Simulation summary

compound  symmetry  method  E_f [eV atom⁻¹]
Zr4GaC3  P63/mmc  DFT (PBEsol)  -0.88